Crystal & Space group & Case & Functional & Remark & Result \\
\hline
Co3NiSi8 & Cmmm, no. 65 & external pressure of 4 GPa & PET-OMAD-S (machine-learned potential) & - & volume 12.3 Å³ per atom \\
TiMo & Cmmm, no. 65 & +3.38% shear, axes [100] and [010] & PET-OMAD-S (machine-learned potential) & - & energy relative to the unstrained cell 1.781 meV/atom; shear stress 1.135 GPa \\
MnFe2Pt2Pd7 & Pmm2 & on the lattice of MnFe2Pt2Ni7 & DFT-PBE & - & mean distance to the nearest neighbour 2.561 Å; mean distance from the Pd site to its 12 nearest neighbours 2.575 Å \\
Ga7PSb6 & R3m, no. 160 & - & PET-OMat-S (machine-learned potential) & without LO-TO splitting & highest zone-center phonon frequency 325 cm⁻¹ \\
Hf2ZrNbO8 & Pmm2, no. 25 & under biaxial strain of -2.4% in the (010) plane & DFT (LDA) & - & lattice constant a 3.442 Å; lattice constant b 3.594 Å; lattice constant c 9.834 Å; density 9.134 g/cm³; mean distance to the nearest neighbour 2.047 Å; shortest distance from Hf to its first shell of neighbours 2.039 Å \\
ZrCd2 & Fd-3m, no. 227 & - & DFT-PBE & - & density 8.082 g/cm³; mean distance to the nearest neighbour 3.006 Å; lattice constant a 8.039 Å; mean distance from the Cd site to its 6 nearest neighbours 2.842 Å \\
CdZn2S3 & P3m1 & -3.6% uniaxial strain along [1-100] & DFT-PBE & - & mean electron effective mass 0.15 electron masses \\
Ga2PAs & Pmn21 & - & DFT-PBEsol & - & lattice constant a 3.925 Å; lattice constant b 7.853 Å; lattice constant c 5.534 Å; density 4.777 g/cm³; mean distance to the nearest neighbour 2.375 Å; shortest distance from Ga to its first shell of neighbours 2.354 Å \\
MgZn3S3Se & Pm, no. 6 & - & DFT-PBE & - & mean electron effective mass 0.17 electron masses \\
LiAgCl2 & Pmn21 & - & DFT (r2SCAN) & - & formation energy -1.33 eV per atom \\
Hf2TiGeO8 & P2, no. 3 & uniaxial [001] strain of +0.75% & DFT-PBEsol & - & computed band gap 3.07 eV \\
TlNaCl2 & P4/mmm, no. 123 & - & GW (G0W0@PBE) & - & computed band gap 4.51 eV \\
PbCd2F6 & I4/mmm, no. 139 & - & DFT (LDA) & - & mean electron effective mass 0.44 electron masses \\
CuSn4 & Ccce, no. 68 & - & MACE-MPA-0 (machine-learned potential) & - & formation energy 0.03 eV per atom \\
Ta2WGeSi4 & Pmm2, no. 25 & - & DFT (r2SCAN) & - & volume 15.5 Å³ per atom \\
PdZnP4 & Pc, no. 7 & uniaxial [001] strain of -3% & DFT-PBEsol & - & energy relative to the unstrained cell 6.661 meV/atom; uniaxial stress, positive in tension -4.158 GPa \\
In2GaScN4 & I-4, no. 82 & under biaxial strain of +2.4% in the (100) plane & CHGNet 0.3.0 (machine-learned potential) & - & volume 14.8 Å³ per atom \\
Mo2S3Se & - & sheet, +1.5% uniaxial strain along a shortest lattice vector & DFT-PBE & - & hole mass (harmonic mean over directions) 2.908 m_e; energy relative to the unstrained cell 2.296 meV/atom; uniaxial stress, positive in tension 1.669 N/m \\
CuPd2AuSn2 & P-3m1, no. 164 & external pressure of 2.5 GPa & DFT (r2SCAN) & - & change in volume -1.851 % \\
MgCaZnO3 & P3m1 & - & DFT-PBE & - & computed band gap 1.82 eV \\
SrAl2ZrO6 & Imm2 & +1.6% biaxial strain in the (001) plane, other dimensions held & DFT-PBE & - & mean distance to the nearest neighbour 1.988 Å; shortest distance from Al to its first shell of neighbours 1.864 Å; longest distance from Al to its first shell of neighbours 2.124 Å \\
NbO2 & I41/a & -1.6% uniaxial strain along [001] & PET-OMat-S (machine-learned potential) & - & volume 12.2 Å³ per atom \\
ordered Sn0.5Ge0.25Si0.25 & C2/m, no. 12 & - & vdW-DF-cx & doubtful & density of states within about 0.2 eV of the Fermi level 0.063 states/eV per atom \\
ordered Sn0.5Ge0.5 & F-43m, no. 216 & - & DFT (LDA) & doubtful & density of states within about 0.2 eV of the Fermi level 0.076 states/eV per atom \\